First-principles data

crystal	method	remark	r2SCAN H₂O(g) dissociative chemisorption barrier [eV]
eta-carbide Nb₄Ni₂C(1 1 1) slab	r2SCAN meta-GGA	on the NbNi side of (111), with the saddle 0.79 eV below the gas	0.00